* a-InGaZnO₄ (cooling rate 270 K/ps), Ga atom (bonded to 4 O; 2.78 Å from the defect) at interstitial H (charge -1; as a hydroxyl; nearest metals Ga at 2.2 Å, Ga at 2.3 Å, Ga at 2.6 Å, Zn at 2.7 Å and Ga at 2.8 Å): r2SCAN (remark: such values missed their lab check; a learned potential made the glass; metals trap two of the electrons, and in HSE06 such forms are almost never as stable as charge +1; includes a lasting rearrangement of the glass) quadrupole coupling C_Q of ⁷¹Ga 27.6 MHz, field-gradient asymmetry η 0.62